Simulation summary

compound  symmetry  theory  remark  Θ$_{D}$ (elastic) [K]  expt.
TiNb$_{3}$  P4/mmm  SG4  -  277.9  Ti0.25Nb0.75 (alloy, Im-3m): Debye temperature = 265 K (calorimetric, low-temperature specific heat)
BaSrAlNbO$_{6}$  F-43m  PET-OMat-S (machine-learned potential)  -  577.9  -
LaRhF6  R-3  r2SCAN  doubtful: it relaxed to a cell whose proportions differ from the given one's by over 8%  199.6  -
Lu$_{2}$ZrIn  P4/mmm  PBEsol  -  240.5  -
BaZrN$_{2}$  I-42d  PBEsol  -  279.8  -
InGa$_{2}$Al$_{2}$Sb$_{5}$  I-4m2  PBEsol  -  249.0  -
PtAu$_{2}$In  I-4m2  PBEsol  -  168.8  -
SrLiSF  P4/nmm  BEEF-vdW  -  376.8  -
TiIr$_{2}$Al  I4/mmm  HSE06  -  445.4  -
HfCuAl$_{2}$  P4/mmm  PBEsol  -  419.7  -
Sc$_{2}$Pd$_{2}$HgAu  Amm2  PBEsol  -  265.3  -
HgInGaTe4  I-4  r2SCAN  -  165.1  -
Cs$_{3}$RbSe$_{2}$  P-4m2  PBEsol  -  112.4  -
K$_{2}$YSbTe$_{4}$  P2/m  PBEsol  -  192.3  -
W$_{2}$Al  I4/mmm  PBEsol  -  361.5  -
Al$_{2}$S$_{2}$Se  I4$_{1}$md  PBEsol  -  306.1  -
Hf$_{3}$CN$_{2}$  Immm  PBEsol  -  538.2  -
TiGe$_{3}$C$_{4}$  R3m  PBEsol  -  615.5  -
GeHfO$_{3}$  R3m  PBEsol  -  353.5  -
CaLaPdAu  F-43m  PBEsol  -  194.9  -
TaIrTiAl  F-43m  PBEsol  not the ground state  348.5  -
Nb$_{6}$MoRh  Cmmm  HSE06  -  364.3  -
Sc$_{2}$InAlN$_{4}$  Pm  PBEsol  -  479.1  -
Y$_{2}$PtCu  P4/mmm  PBEsol  -  255.5  -